DFT results

Mn$_{4}$NiZn$_{5}$ (space group Cmmm); PET-OMat-S (machine-learned potential) (remark: without LO-TO splitting); top zone-centre optical mode 265 cm⁻¹
Hg$_{5}$S$_{2}$Se$_{2}$Te (space group Imm2), [010], [100] shear strain component = +4.5%; DFT (PBEsol); strain energy 1.370 meV per atom; shear stress 0.349 GPa